| Compound | Symmetry | System | Theory | Result |
|---|---|---|---|---|
| monoclinic Li2NiFe2O5 (lithium nickel iron oxide) | C2/c | - | r2SCAN+U | volume per atom 8.9 A^3/atom |
| cubic Fe-W-Ga compound Fe2WGa | Fm-3m | - | DFT (r2SCAN) | density 11.79 g/cm³; energy above the lowest-energy combination of other phases 119 meV/atom; cohesive energy (E_coh) 5.01 eV per atom; total DOS at the Fermi energy 0.40 per eV per atom |
| orthorhombic Sr3NiTaO7 (strontium nickel tantalum oxide) | Cmcm | double counting: following, kelvin: 600 | PBEsol+DMFT at 600 K | relative spectral weight of the magnetic ions at the poorer edge of that gap 0.0 % |
| HoNiGe | Pnma | - | DFT (r2SCAN) | density 9.50 g/cm³; energy above the lowest-energy combination of other phases -40 meV/atom; total DOS at the Fermi energy 0.51 per eV per atom |